DFT results

[DD-PBE0 on HSE06 geometries] diamond cubic Si, Cl_{i}–Se_{Si}, charge 0, spin 1/2, about Cs symmetry, nucleus: Si with 3 Si at 2.33 to 2.36 Å and 1 Se at 2.46 Å, with the most spin, mean of 2 alike (remark: probably depends on the cell's size; sensitive to the k-mesh): net spin on the atom (in its Voronoi cell) = 0.057 electrons
[HSE06] ferroelectric orthorhombic HfO2, V_{O}–Mg_{Hf}, charge -1, spin 1/2, on the O site with 3 Hf at a mean 2.10 Å, about C1 symmetry, nucleus: Hf with 6 O at 2.02 to 2.20 Å, with the most spin (remark: the electron may be partly the host's own): net spin on the atom (in its Voronoi cell) = 0.253 electrons, net s spin on the atom (in its PAW sphere) = 0.005 electrons, net p spin on the atom (in its PAW sphere) = 0.006 electrons, net d spin on the atom (in its PAW sphere) = 0.111 electrons